| crystal | space group | system | theory | bulk modulus [GPa] |
|---|---|---|---|---|
| Au1 La2 Li1 O2 S1 Te1 | Pmm2, No. 25 | 1 + 1 superlattice | MACE-MPA-0+D3(BJ) (machine-learned potential) | 67 |